| compound | space group | system | functional | remark | result |
|---|---|---|---|---|---|
| HfO2 | - | recoiling Hf atom, monoclinic baddeleyite structure, axes a < b < c, β = 99°, bonded to 7 O, 192-atom cell at 0 K, kicked along [0.39 -0.19 -1], 57° from pointing at a bonded neighbour, on a line that passes 1.2 Å from the O atom 3.5 Å ahead, one trajectory after a recoil of 42.8 eV | r2SCAN molecular dynamics | may be off, as a trajectory didn't conserve energy well | E$_{kin}$ of the PKA at 9.58 fs 39.27 eV; E$_{kin}$ of the PKA at 12.94 fs 37.67 eV; E$_{kin}$ of the PKA at 18.12 fs 36.17 eV; E$_{kin}$ of the PKA at 27.06 fs 34.26 eV; E$_{kin}$ of the PKA at 41.68 fs 16.87 eV; E$_{kin}$ of the PKA at 60.88 fs 7.32 eV |
| hexagonal carborundum (SiC) | P6$_3$mc, #186 | knocked-on carbon atom, 4H polytype, on one of the polytype's inequivalent sites, bonded to 4 Si, 192-atom cell at 0 K, kicked about 3° off [000-1], 3° from pointing at a bonded neighbour, on a line that passes 0.1 Å from the Si atom 1.9 Å ahead, one trajectory after a recoil of 97.2 eV | r2SCAN molecular dynamics | - | E$_{kin}$ of the PKA at 271.62 fs 0.50 eV; E$_{kin}$ of the PKA at 404.99 fs 0.88 eV |